{"formula": "SiC2N4", "sg": "Pn-3m", "case": "Mo substituting for Si, 1 in 8", "xc": "SevenNet-0 (machine-learned potential)", "substitutional energy [eV]": 2.46}
{"formula": "GaMg₈", "sg": "I4/mmm", "case": "substitutional tin impurity at the gallium site, 1-in-8 replacement", "xc": "LDA", "remark": "doubtful: it includes the strain energy of another functional's geometry", "substitutional energy [eV]": -0.21}
{"formula": "cadmium sulfide (CdS)", "sg": "R3m", "case": "substitutional selenium impurity at the sulfur site (site 3 of 3), 1-in-12 replacement", "xc": "HSE06", "remark": "doubtful: it includes the strain energy of another functional's geometry", "substitutional energy [eV]": 0.08}
{"formula": "AuPt₃Sb₈", "sg": "R3̄", "case": "substitutional silicon impurity at the antimony site (next to 1 Au, 2 Pt and 1 Sb), 1-in-16 replacement", "xc": "OFR2", "remark": "doubtful: it includes the strain energy of another functional's geometry", "substitutional energy [eV]": 0.24}
{"formula": "L10 PtCo", "sg": "P4/mmm", "case": "substitutional lutetium impurity at the platinum site, 1-in-16 replacement", "xc": "MACE-MPA-0 (machine-learned potential)", "substitutional energy [eV]": -0.52}
{"formula": "Hg₂Cd₂MgTe₅", "sg": "F222", "case": "substitutional bismuth impurity at the tellurium site (next to 4 Hg), 1-in-15 replacement", "xc": "HSE06", "substitutional energy [eV]": 1.68}
{"formula": "In₄Cu₂AuNi₅", "sg": "P3m1", "case": "substitutional cobalt impurity at the copper site (next to 3 Au, 5 In and 6 Ni), 1-in-6 replacement", "xc": "r2SCAN+rVV10", "substitutional energy [eV]": 0.27}
{"formula": "Rh₂Ca₂As", "sg": "P1̄", "case": "substitutional bismuth impurity at the arsenic site, 1-in-6 replacement", "xc": "OFR2", "remark": "doubtful: it includes the strain energy of another functional's geometry", "substitutional energy [eV]": 1.08}
{"formula": "NiIr₃Sc₄", "sg": "I4/mmm", "case": "substitutional iron impurity at the iridium site (site 1 of 2), 1-in-12 replacement", "xc": "PET-OMat-S (machine-learned potential)", "substitutional energy [eV]": 1.90}
{"formula": "Co₅LaP₃", "sg": "Cmcm", "case": "substitutional chlorine impurity at the phosphorus site (6-fold site), 1-in-12 replacement", "xc": "BLYP", "remark": "doubtful: it includes the strain energy of another functional's geometry", "substitutional energy [eV]": 2.87}
{"formula": "iodine monochloride (ICl)", "sg": "Cm", "case": "substitutional bromine impurity at the chlorine site (2-fold site), 1-in-16 replacement", "xc": "vdW-DF-cx", "remark": "doubtful: it includes the strain energy of another functional's geometry", "substitutional energy [eV]": 0.05}
{"formula": "Al₃Cu₂Ni", "sg": "P4/mmm", "case": "substitutional cobalt impurity at the copper site, 1-in-8 replacement", "xc": "r2SCAN", "substitutional energy [eV]": -0.82}
{"formula": "In₃Ag₂RhLa₃", "sg": "P31m", "case": "substitutional zinc impurity at the indium site, 1-in-9 replacement", "xc": "WC", "remark": "doubtful: it includes the strain energy of another functional's geometry", "substitutional energy [eV]": 0.63}
{"formula": "312 MAX phase Hf₃C₂Sn", "case": "substitutional cadmium impurity at the tin site, 1-in-6 replacement", "xc": "SevenNet-l3i5 (machine-learned potential)", "substitutional energy [eV]": 0.89}
{"formula": "AlIn₅As₃Sb₃", "sg": "Pm", "case": "substitutional lead impurity at the indium site (site 4 of 5), 1-in-10 replacement", "xc": "HSE06", "remark": "doubtful", "substitutional energy [eV]": 1.29}
{"formula": "beta-TaNO", "case": "substitutional zirconium impurity at the tantalum site, 1-in-8 replacement", "xc": "PET-OMat-S (machine-learned potential)", "substitutional energy [eV]": -0.28}